First-principles data

As2CrNi7Te2 (I4/mmm) | DFT-r2SCAN | mean Cr Bader volume: 10.1 Å3 | mean Ni Bader volume: 12.2 Å3 | mean As Bader volume: 19.8 Å3 | mean Te Bader volume: 24.0 Å3
B2Ru3Tm (P6/mmm) | DFT-r2SCAN | Tm-5d N(EF) per eV per Tm atom: 0.14 | Ru-4d N(EF) per eV per Ru atom: 1.01 | B-2p N(EF) per eV per B atom: 0.13
C6H4Cl2MnN2 (P21/c) | r2SCAN+rVV10 | elastic tensor component C11: 30.4 GPa | elastic tensor component C12: 3.2 GPa | elastic tensor component C13: 5.6 GPa | elastic tensor component C22: 15.0 GPa | elastic tensor component C23: 5.2 GPa | elastic tensor component C33: 22.0 GPa
AuPd2Y3 (P4/mmm) | DFT-r2SCAN | lightness (L*): 73 | CIELAB a*: 9 | yellowness (b*): 20 | CIELAB chroma C*: 22
BBr2Cl3Sc4 (C2/m) | DFT-r2SCAN | average partial charge on scandium by Bader partitioning: 1.61 e | average partial charge on boron by Bader partitioning: -2.48 e | average partial charge on bromine by Bader partitioning: -0.77 e | average partial charge on chlorine by Bader partitioning: -0.80 e
Bi2Pd8Sc (C2/m) | DFT-r2SCAN | E_f: -0.44 eV/atom
Mo4NbTi (Cmmm) | DFT-r2SCAN | R(450 nm): 60 % | R(550 nm): 58 % | R(633 nm): 59 % | R(650 nm): 60 %
K2O8S2Zn (P2_1/c) | DFT-r2SCAN | K 3p orbital occupancy per atom: 6.0 | centroid of the occupied K 3p PDOS (E_VBM = 0): -10.93 eV | Zn 3d orbital occupancy per atom: 10 | centroid of the occupied Zn 3d PDOS (E_VBM = 0): -4.04 eV | S 3p orbital occupancy per atom: 1.2 | centroid of the occupied S 3p PDOS (E_VBM = 0): -5.97 eV
SrIn4S7 (Pmmn) | r2SCAN+rVV10 | In 5s orbital occupancy per atom: 0.9 | centroid of the occupied In 5s PDOS (E_VBM = 0): -5.94 eV | In 5p orbital occupancy per atom: 1.5 | S 3p orbital occupancy per atom: 4.8 | centroid of the occupied S 3p PDOS (E_VBM = 0): -1.96 eV
Br4CoKNa (P2_1/m) | r2SCAN+U+rVV10 | E_hull: 28 meV atom⁻¹ | density: 3.50 g/cm^3
CuHgPu2O8 (P2/m) | r2SCAN+U | E_hull: 148 meV atom⁻¹ | density: 8.99 g/cm^3
Zr2Pd2Ga3 (C2/m) | DFT-r2SCAN | average partial charge on zirconium by Bader partitioning: 1.55 e | average partial charge on palladium by Bader partitioning: -0.96 e | average partial charge on gallium by Bader partitioning: -0.39 e
Ba2LuO4 (I4/mmm) | DFT-r2SCAN | luminous transmittance of a 10 nm thick film: 96 % | spectral width of the indefinite-permittivity range: 0.50 eV | average imaginary part of the interband relative permittivity (800–2500 nm): 4.0
AgBaLaS3 (Pnma) | r2SCAN+rVV10 | m*_DOS (electrons): 0.89 m_e | NC (300 K): 2.1e+19 per cm³ | splitting between the lowest and second-lowest conduction bands: 0.19 eV | hole mass: 1.3 m_e | hole DOS mass mdh: 1.5 m_e | effective density of states in the valence band at 300 K: 4.6e+19 per cm³
B2Se4Sr (Cc) | DFT-r2SCAN | CBM effective mass: 1.20 m_e
LaSCl (lanthanum sulfide chloride) (P2_1/c) | r2SCAN+rVV10 | mean La Bader volume: 21.1 Å3 | mean S Bader volume: 31.7 Å3 | mean Cl Bader volume: 32.3 Å3